Crystal, Space group, System, Method, Remark, Electron effective mass [m_e], experiment
Cs2CaH2Cl2, P4/mmm, -, LDA, -, 1.15, -
high quartz (SiO2), -, (10-10) in-plane biaxial strain of -1.5%, PBEsol, -, 0.53, "SiO2 (amorphous): electron mass = 0.5 m_e (film, tunnelling effective mass, thermally grown thin oxide, Fowler-Nordheim tunnelling)"
InGa3Al2P6, R3, -, PBEsol, -, 0.14, -
cinnabar-type HgSe, #154, -, PBEsol+D3(BJ), -, 1.47, HgSe (F-43m): electron mass = 0.03 m_e (density-of-states)
ordered Sc0.6In0.2Al0.2N, #8, (100) in-plane biaxial strain of +2.4%, PBE, -, 0.51, -
ordered ZnS0.2Se0.4Te0.4, #44, uniaxial strain ∥ [100]: -0.8%, PBEsol, -, 0.10, -
ordered GaTe0.25Se0.75, #156, (0001) in-plane biaxial strain of -0.5%, PBE+D3, -, 0.10, -
ordered YIn0.5Ga0.5O3, #146, pressure: 4 GPa, r2SCAN, -, 0.37, -
NaLiP2Se4, Cm, -, PBEsol, doubtful: the gap is so narrow that the bands may be inverted, 0.07, -
Sr2ZrSnO6, #87, (001) in-plane biaxial strain of +1.5%, rSCAN, -, 0.52, -
CsAuC2N2, #148, -, PBEsol, -, 0.77, -
WSe2, #194, with the lattice vectors of WS2, r2SCAN+rVV10, -, 0.37, -